Computed values

## LiNiO2 in P21/m
r2SCAN+U results
spin-phonon frequency shift Δω at Γ: 45 cm^-1
lowest Γ-point optical phonon frequency across both magnetic orders: 145 cm^-1